DFT results

| crystal | system | method | remark | result |
|---|---|---|---|---|
| wurtzite AlN | pair made of a silicon substitutional on aluminum and a vacant nitrogen site, charge 0, atom: Al with 3 N at 1.89 to 1.93 Å, 1.8 Å from the defect | r²SCAN ΔSCF | such values missed their lab check, which had only other elements | core-level Al 2p binding-energy shift (relative to the perfect crystal) -0.37 eV; initial-state part of the Al 2p shift (relative to the perfect crystal) 0.26 eV; final-state (screening) part of the Al 2p shift (relative to the perfect crystal) -0.63 eV |
| α-Al2O3 | phosphorus substitutional on oxygen, charge +1, atom: Al with 5 O at 1.74 to 2.28 Å and 1 P at 2.20 Å, 2.2 Å from the defect | PBEsol ΔSCF on r²SCAN geometries | such values missed their lab check, which had only other elements | core-level Al 2p binding-energy shift (relative to the perfect crystal) 0.13 eV |